Task: estimate the CCSD(T)//ωB97X-D3(BJ) result for the gas-phase ion-pair formation e⁻ + TeHMe → TeH⁻ + CH3⁺ + e⁻ (remark: not checked against measurements).
Answer: thermochemical threshold energy at 0 K 9.98 eV

Q: What does r2SCAN-D4//ωB97X-D3(BJ) give for the gas-phase dissociative electron attachment e⁻ + CH2=CMeCOOMe → CH3C(CH2)C(O)OCH2 + H⁻ (parent molecule: methyl methacrylate) (remark: not checked against measurements; a structure keeps a stray imaginary mode)?
A: The thermochemical threshold energy at 0 K is 3.26 eV.

Q: What does r2SCAN-D4//ωB97X-D3(BJ) give for the electron-induced heterolytic dissociation Ti(CF3)Cl3 → TiCl3⁻ + CF3⁺ in the gas phase (remark: not checked against measurements)?
A: The thermochemical threshold energy at 0 K is 9.40 eV.

Q: What does PBE0-D3(BJ)//ωB97X-D3(BJ) give for the SiHF⁺ + I + 2e⁻ channel in electron ionization of gaseous SiHFI (remark: not checked against measurements)?
A: The thermochemical threshold energy at 0 K is 11.47 eV.